Calculated properties

5-atom Mo cluster on the Al(111) surface, lowest flat-lying form by r²SCAN+rVV10 => smallest Mo-Mo separation within the cluster 2.27 angstrom, shortest distance to a surface Al atom 2.54 angstrom, ms of the cluster (Hirshfeld, net) 0.4 Bohr magnetons, cluster–support adhesion energy, E_adh (gas-phase cluster fixed in the adsorbed geometry as reference, positive for binding) 11.31 eV
a 2-atom Mo cluster on bare Si(100), with buckled dimers (p(2×2)), lowest flat-lying form by r²SCAN+rVV10 (remark: may include a change of the surface itself) => smallest Mo-Mo separation within the cluster 2.21 angstrom, shortest distance to a surface Si atom 2.56 angstrom, sum of the Bader charges of the cluster atoms 0.96 e, ms of the cluster (Hirshfeld, net) 0.0 Bohr magnetons, cluster–support adhesion energy, E_adh (gas-phase cluster fixed in the adsorbed geometry as reference, positive for binding) 6.80 eV
3-atom Mo cluster on bare Si0.5Ge0.5(100), with buckled dimers (p(2×2)), lowest heaped or upright form by r²SCAN+rVV10 (remark: may include a change of the surface itself; an atom lies within the surface) => smallest Mo-Mo separation within the cluster 2.23 angstrom, shortest distance to a surface Si atom 2.50 angstrom, sum of the Bader charges of the cluster atoms 1.18 e, ms of the cluster (Hirshfeld, net) 0.1 Bohr magnetons, cluster–support adhesion energy, E_adh (gas-phase cluster fixed in the adsorbed geometry as reference, positive for binding) 9.23 eV
a 3-atom Mo cluster on α-cristobalite SiO2(101) with 4.9 single silanols per nm², lowest flat-lying form by r²SCAN+rVV10 (remark: the flat form isn't level) => smallest Mo-Mo separation within the cluster 2.14 angstrom, shortest distance to a surface O atom 2.17 angstrom, sum of the Bader charges of the cluster atoms 0.92 e, ms of the cluster (Hirshfeld, net) 0.0 Bohr magnetons, cluster–support adhesion energy, E_adh (gas-phase cluster fixed in the adsorbed geometry as reference, positive for binding) 1.74 eV
5-atom Mo cluster on the Ir(111) surface, lowest flat-lying form by r²SCAN+rVV10 => smallest Mo-Mo separation within the cluster 2.37 angstrom, shortest distance to a surface Ir atom 2.50 angstrom, sum of the Bader charges of the cluster atoms 2.39 e, ms of the cluster (Hirshfeld, net) 0.0 Bohr magnetons, cluster–support adhesion energy, E_adh (gas-phase cluster fixed in the adsorbed geometry as reference, positive for binding) 18.19 eV
a 3-atom Mo cluster on θ-TaN(0001), with a full layer of NH in the places of the next N, lowest flat-lying form by DFT-PBEsol (remark: an idealized termination) => smallest Mo-Mo separation within the cluster 2.15 angstrom, shortest distance to a surface N atom 2.08 angstrom, sum of the Bader charges of the cluster atoms 1.43 e, ms of the cluster (Hirshfeld, net) 2.4 Bohr magnetons, cluster–support adhesion energy, E_adh (gas-phase cluster fixed in the adsorbed geometry as reference, positive for binding) 3.68 eV
Mo_2 on TiN(111):F, with F in all sites of the next N layer, lowest flat-lying form by r²SCAN+rVV10 (remark: an idealized termination) => smallest Mo-Mo separation within the cluster 2.00 angstrom, shortest distance to a surface F atom 2.53 angstrom, sum of the Bader charges of the cluster atoms 0.22 e, ms of the cluster (Hirshfeld, net) 0.1 Bohr magnetons, cluster–support adhesion energy, E_adh (gas-phase cluster fixed in the adsorbed geometry as reference, positive for binding) 0.40 eV
4-atom Mo cluster on the Rh(111) surface, lowest heaped or upright form by DFT-PBEsol => smallest Mo-Mo separation within the cluster 2.39 angstrom, shortest distance to a surface Rh atom 2.44 angstrom, sum of the Bader charges of the cluster atoms 1.57 e, ms of the cluster (Hirshfeld, net) 0.0 Bohr magnetons, cluster–support adhesion energy, E_adh (gas-phase cluster fixed in the adsorbed geometry as reference, positive for binding) 13.02 eV